Computed values

DFT (PBEsol) run on Sr2Zn4In3Ge (space group C222), Hg substituting for Zn (site 2 of 3), 1 in 12 finished: substitutional energy = -0.2 eV
DFT (PBEsol) run on HfIr2Zn (space group Fm-3m), neutral Hf vacancy, 32-atom cell, from the pure elements finished: energy of formation = 5.2 eV
MS1 run on tetragonal Cu₄MgTi (space group P4/mmm, #123), neutral Ti antisite on the Mg site, 24-atom cell, from the pure elements (remark: doubtful: it includes the strain energy of another functional's geometry) finished: energy of formation = -0.3 eV
HSEsol run on orthorhombic Al₃FeSi₂ (space group Pbcn, #60) finished: DOS near E_F (about ±0.4 eV) = 0.206 states/eV per atom